Simulation summary

1. α-cristobalite SiO₂(101) surface with a single-silanol density of 4.9 nm⁻², reaction O-Y(MeCp)2* + O3 → O-Y(MeCp)(MeCpO3)* (oxidant's insertion; following O-H* + Y(MeCp)3 → O-Y(MeCp)2* + MeCpH; the grafted Y is bonded to one O and one OH of the surface), A = 1.63 nm² per surface cell: transition-state theory on RPBE//r2SCAN+rVV10 (remark: not checked against measurements; one determinant describes ozone poorly) log10 of the reaction rate per free site in s⁻¹ from the gas at 1 Torr and 100 °C 0.2, log10 of the reaction rate per free site in s⁻¹ from the gas at 1 Torr and 200 °C 0.3, log10 of the reaction rate per free site in s⁻¹ from the gas at 1 Torr and 300 °C 0.4, log10 of the reaction rate per free site in s⁻¹ from the gas at 1 Torr and 400 °C 0.5
2. F-terminated Ge(111) (one F per surface Ge atom), etch step (*Ge)GeF3 + H2O(g) → *GeH + GeF3(OH)(g) (H2O breaking the last Ge-Ge back bond; once the site has reacted with 2 F2), simulation cell of 1.25 nm²: transition-state theory on rev-vdW-DF2//r2SCAN+rVV10 (remark: r2SCAN+rVV10 missed its lab check on barriers; a higher saddle may lie on the way; an adsorbed atom starts beneath the surface; other bonds change too) log10 of the reaction rate per free site in s⁻¹ from the gas phase at 1 Torr and 25 °C 0.5, log10 of the reaction rate per free site in s⁻¹ from the gas phase at 1 Torr and 250 °C 1.1, log10 of the reaction rate per free site in s⁻¹ from the gas phase at 1 Torr and 600 °C 1.5, log10(k/s⁻¹) for barrier crossing from the adsorbed state at 25 °C 2.1, log10(k/s⁻¹) for barrier crossing from the adsorbed state at 250 °C 7.1, log10(k/s⁻¹) for barrier crossing from the adsorbed state at 600 °C 9.8